{"formula": "C2H5 on the Ru(0001) surface at a hexafluoroacetylacetonate precoverage of 1.3 nm⁻²", "case": "1.59 nm² cell, hfac: hexafluoroacetylacetonate", "xc": "rev-vdW-DF2", "smallest bond length between C of the adsorbate and Ru of the surface [Å]": 2.20, "smallest bond length between H of the adsorbate and Ru of the surface [Å]": 1.96, "longest C–H bond in the adsorbed species [Å]": 1.16, "internal C-C bond length of the adsorbate [Å]": 1.52}